DFT results

formula  symmetry  method  remark  result
Tl2AuCl4  P4/mmm  r2SCAN+rVV10  -  volume 30.1 Å³/atom
Ru₃WV₄  Pmmm  r2SCAN  -  shear modulus 111 GPa; Young's modulus 292 GPa; Poisson ratio 0.31; density 10.5 g/cm³; hydrostatic bulk modulus 261 GPa; universal anisotropy index 0.02
ordered Hf₀.₂₅Ti₀.₇₅As₀.₅P₀.₅  P3m1  r2SCAN  -  band centre from the Fermi level (filled shells, As 4p) -3.40 eV; electrons per atom (filled shells, P 3p) 3.8; band centre from the Fermi level (filled shells, P 3p) -4.22 eV
TlSr₂N  Cmcm  r2SCAN+rVV10  -  states at the Fermi level 0.40 per eV per atom
Sr3SbI3  Pm-3m  r2SCAN+rVV10  -  mean electron mass 0.43 m_e
NpRbI₂Br₆  P-1  r2SCAN+rVV10  -  mean electron mass 9.20 m_e
MnNi₂Ge  Cmcm  r2SCAN  -  quadrupole coupling size (Mn) 25.5 MHz; highest NQR line (Mn) 7.63 MHz; field gradient Vzz (Ge) 7.24 ×10²¹ V/m²; field gradient's asymmetry (Ge) 0.96; quadrupole coupling size (Ge) 34.3 MHz; highest NQR line (Ge) 5.26 MHz
HoSrRbBr₆  P-31c  HSE06  4f levels left out  calculated band gap 5.92 eV
Al₅Ag₅Ba₂  Amm2  r2SCAN  -  states at the Fermi level 0.35 per eV per atom
Ba3MnU2S9  P-3m1  r2SCAN+rVV10  -  band centre from the valence band top (filled shells, U 5f) -1.07 eV; electrons per atom (filled shells, S 3p) 4.7; band centre from the valence band top (filled shells, S 3p) -2.42 eV
CuLaRaS₃  Cmcm  r2SCAN+rVV10  -  volume 25.6 Å³/atom
Li2C5O5·2H2O  C2/c  r2SCAN+rVV10 shifted to the HSE06 gap  -  calculated onset above band gap 0.16 eV; onset of direct absorption at 10 per μm 2.70 eV; direct absorption at 589 nm 0.00 per μm; efficiency of an ideal solar cell 0.5 μm thick by direct absorption 10.8 %
AlCu₃La₃  Cmcm  r2SCAN  -  colour CIELAB (L*) 84; colour CIELAB (a*) -4; colour CIELAB (b*) 7; colour CIELAB (C*) 8
Rh₄NiSr₂Sb₃  P-4m2  r2SCAN  -  log moment slope with log volume 2.00; hydrostatic bulk modulus 108 GPa
ScTe₄  P4/mcc  r2SCAN+rVV10  -  nearest neighbours (Te–Te) 2.86 Å; nearest neighbours (Sc–Te) 3.03 Å
C₄H₈N₁₀O₆  P-1  r2SCAN+rVV10  -  electrons per atom (filled shells, N 2p) 3.0; band centre from the valence band top (filled shells, N 2p) -5.50 eV